Computed values

Compound & Case & Functional & Remark & Result \\
\hline
thermal ALD of TiSi2 on Si-terminated C49-TiSi2(021) (axes a < c < b) from TiCpCl3, then SiH2I2 & doses: 10 Pa for 2 s then 100 Pa for 10 s, with 5 s purges & a mean-field microkinetic model on RPBE//rev-vdW-DF2 (worse than guessing on published processes) & this model missed its lab check; the model has no sink for the precursor's carbon, so any that stays limits growth; some by-products' volatility is assumed; no growth of TiSi2; that may be false, as this functional puts deposition too far uphill & net growth per cycle (GPC) of Si at 400 °C 0.00 atoms/nm²; net growth per cycle (GPC) of Ti at 400 °C 0.00 atoms/nm² \\
thermal ALD of ZrSi2 on Si-terminated ZrSi2(021) (axes c < a < b) from ZrCp2Cl2, then SiH3CH3 & doses: 10 Pa for 2 s then 100 Pa for 10 s, with 5 s purges & a mean-field microkinetic model on optB88-vdW//rev-vdW-DF2 (worse than guessing on published processes) & this model missed its lab check; the model has no sink for the precursor's carbon, so any that stays limits growth; no growth of ZrSi2, with solid C favoured; that may be false, as this functional puts deposition too far uphill & net growth per cycle (GPC) of Si at 300 °C 0.00 atoms/nm²; net growth per cycle (GPC) of Zr at 300 °C 0.00 atoms/nm²; net growth per cycle (GPC) of Si at 400 °C 0.00 atoms/nm²; net growth per cycle (GPC) of Zr at 400 °C 0.00 atoms/nm² \\
thermal ALD of Ti5Si3 on Si/Ti-terminated Ti5Si3(0001) from Ti(N(CH3)2)2Cl2, then SiH4 & doses: 10 Pa for 2 s then 100 Pa for 10 s, with 5 s purges & a mean-field microkinetic model on RPBE//rev-vdW-DF2 (worse than guessing on published processes) & this model missed its lab check; growth from the precursor alone may be false; the model has no sink for the precursor's carbon, so any that stays limits growth; no growth of Ti5Si3; that may be false, as this functional puts deposition too far uphill; the precursor alone deposits more if its residues can form a compound & net growth per cycle (GPC) of Si at 400 °C 0.045 atoms/nm²; net growth per cycle (GPC) of Ti at 400 °C 0.022 atoms/nm² \\